Within PET-MAD-S 1.6+D3(BJ) (machine-learned potential), a 2D form of ordered WTe1.25Se0.75 is found to have an alloy formation energy referenced to the corresponding WTe2 and WSe2 sheets of -7.467 meV atom⁻¹.
A 2D form of WTeSe was studied in DFT (r2SCAN) (remark: doubtful: it includes the strain energy of another functional's geometry), where its alloy formation energy referenced to the corresponding WTe2 and WSe2 sheets equals -10.77 meV atom⁻¹.
A sheet of W3TeSe5 was studied in HSE06+D3(BJ)-ATM (remark: doubtful: it includes the strain energy of another functional's geometry), where its alloy formation energy referenced to the corresponding WTe2 and WSe2 sheets equals 7.581 meV atom⁻¹.
A 2D form of W3Te5Se was studied in PET-OMAD-S+D3(BJ) (machine-learned potential) (remark: doubtful: the cell and its end members may not have kept one structure), where its alloy formation energy referenced to the corresponding WTe2 and WSe2 sheets equals 6.133 meV atom⁻¹.